Simulation summary

[r2SCAN+rVV10] Ba4Te3S in Pmmm: spontaneous electric polarisation (Ps) = 0.0 μC/cm2
[r2SCAN + SOC] ZnCu2O4 in I41/amd, No. 141, n-type conduction (remark: The undoped crystal's own electrons and holes change the coefficient by 10 μV/K or more up to 10¹⁹ per cm³ at 600 K and up to 10²⁰ at 900 K, and the second set's often at heavier doping and lower temperature too. Those values hang on the gap, and on giving electrons and holes the same relaxation time. r2SCAN usually makes a gap too narrow. HSE06 gives these bands a gap of 2.26 eV): Seebeck coefficient (1e+18 cm⁻³ doping, 900 K) = -189 μV/K, Seebeck coefficient (1e+19 cm⁻³ doping, 900 K) = -232 μV/K, Seebeck coefficient (1e+20 cm⁻³ doping, 900 K) = -378 μV/K, Seebeck coefficient (1e+21 cm⁻³ doping, 900 K) = -241 μV/K
[r2SCAN+rVV10] ZrGeSe3S in Cmc21, at 300 K: size of cubic forces relative to harmonic forces in per cent for classical thermal motion = 17, percentage contribution of four-phonon processes to the scattering of heat-carrying phonons = 6, 100 × κC/(κP + κC) = 1
[r²SCAN] Ba3In2P4O16 in P21/c, No. 14, at 300 K: frequency at which the normalised accumulated lattice thermal conductivity for 100 nm crystallites reaches 50% = 43 cm-1, frequency at which the normalised accumulated lattice thermal conductivity for 100 nm crystallites reaches 90% = 170 cm-1
[HSE06 + SOC] TaCu3Se2S2 in Cmm2, No. 35, hole transport: largest ratio of power factor to scattering time at 300 K with a thermopower of at least 100 μV/K in magnitude = 12 ×10¹⁰ W/(m K² s)
[r2SCAN+rVV10] Sr2P2Se6 in P21/c, No. 14: distance between the nearest phosphorus and selenium atoms = 2.18 Å, distance between the nearest strontium and selenium atoms = 3.16 Å
[r²SCAN] InLiP2O7 in P21, No. 4: static k value = 6.1
[r²SCAN] beta-CrAsO4, As 3d XPS peak, reference: arsenic, in space group 166: binding energy with respect to the top of the valence band = 43.01 eV, chemical shift of the core level = 1.31 eV, initial-state contribution to the core-level shift = 0.12 eV, core-hole screening contribution to the binding energy shift = 1.19 eV
[r2SCAN+rVV10] Ag2In2TeS3 in C2 (remark: without LO-TO splitting): highest Γ-point phonon frequency = 315 cm-1
[r2SCAN+U] Co2BaSi2O7 in C2/c, No. 15: Si rms displacement from equilibrium along a, ⟨u_a²⟩^(1/2), at 298 K = 0.080 Å, rms displacement u_rms of Si along [010] at T = 298 K = 0.073 Å, rms displacement of Si along c at 298 K = 0.078 Å, O rms displacement from equilibrium along a, ⟨u_a²⟩^(1/2), at 298 K = 0.110 Å, rms displacement u_rms of O along [010] at T = 298 K = 0.098 Å, rms displacement of O along c at 298 K = 0.102 Å
[r²SCAN] Sc2S3 in C2/c, No. 15: average phonon frequency of the Sc atoms = 208 cm-1, average phonon frequency of the S atoms = 237 cm-1
[r²SCAN] Sc2O2S in P-3m1, at 600 K: κL,a = 7.6 W/mK, lattice thermal conductivity κl in the b direction = 7.6 W/mK, lattice part of the thermal conductivity along c = 5.3 W/mK